We ran PBEsol on La2CdZnBi2O2 (P-4m2) and found that its shear modulus (Hill average) is 15.76 GPa, its Young's modulus (Hill average) is 43.52 GPa, its elastic constant C11 is 133.5 GPa, its elastic constant C12 is 35.72 GPa and its elastic constant C13 is 39.29 GPa.

We ran MACE-MPA-0 (machine-learned potential) on GdSb2O4Cl (P4/mmm) and found that its shear modulus (Hill average) is 35.01 GPa, its Young's modulus (Hill average) is 91.68 GPa, its elastic constant C11 is 180.2 GPa, its elastic constant C12 is 93.00 GPa, its elastic constant C13 is 35.03 GPa and its elastic constant C33 is 96.22 GPa.

When Hf2SnSe6 (P-31m) is calculated with rev-vdW-DF2, the shear modulus (Hill average) is 18.09 GPa, the Young's modulus (Hill average) is 45.65 GPa, the elastic constant C11 is 93.46 GPa, the elastic constant C12 is 27.68 GPa, the elastic constant C13 is 15.19 GPa and the elastic constant C33 is 30.71 GPa.

We ran PET-OMat-S (machine-learned potential) on gamma-MgH2 (Pbcn) and found that its shear modulus (Hill average) is 29.99 GPa, its Young's modulus (Hill average) is 74.14 GPa, its Poisson's ratio (Hill average) is 0.236, its longitudinal speed of sound in a polycrystal is 7.731 km/s, its transverse speed of sound in a polycrystal is 4.545 km/s and its elastic Debye temperature is 695.4 K.